First-principles data

An unsupported 3.04-nm-thick nanosheet with (110) faces, made of cubic NiAl in Pm-3m, cubic (15 layers of atoms, upper face decorated with ordered oxygen adatoms at an areal density of 8.6 nm⁻²) was studied in PBEsol on rescaled r2SCAN geometries (remark: not checked against measurements), where its energy of adsorption per oxygen atom from 1/2 O2, negative when bound, neglecting zero-point vibrations equals -3.51 eV.